Q: What does DFT-PBEsol give for a neutral vacant silver site (Vac_Ag) (site 1 of 2) in Ag2SnTe3 (Cc) (periodic cell with 36 atoms)?
A: The computed highest occupied to lowest unoccupied eigenvalue gap is 0.000 eV.